{"compound": "OH⁻-induced Si-O bond cleavage of the Si(CF3)(OH)2-OSiH3 cluster (low-k film or silane monolayer model) in aqueous solution", "system": "3 additional explicit water molecules, 1 M etchant, associative mechanism", "method": "B3LYP-D4/C-PCM", "remark": "this method missed its lab check", "Gibbs free energy at 25 °C of the upper point relative to the lower point (points taken from the ωB97M-V barrier) [kJ/mol]": 62.0}
{"compound": "amorphous gallium-zinc oxide (5:1 Ga:Zn)", "system": "O atom (bonded to 3 Ga; 3.38 Å from the defect) at interstitial H (charge -1; as a hydroxyl; nearest metals Ga at 2.3 Å, Ga at 2.3 Å, Zn at 3.0 Å, Ga at 3.0 Å and Ga at 3.1 Å)", "method": "r2SCAN", "remark": "not checked against measurements; a learned potential made the glass; the structure isn't a minimum in HSE06; metals trap two of the electrons; without the cell's charged background, about 0.2 eV higher per unit of positive charge; with the core hole its sign may differ", "initial-state O 1s binding energy relative to the average for oxygen in the defect-free film [eV]": 0.11, "O 1s binding energy shift in the initial-state approximation, relative to the same atom without the defect [eV]": -0.55}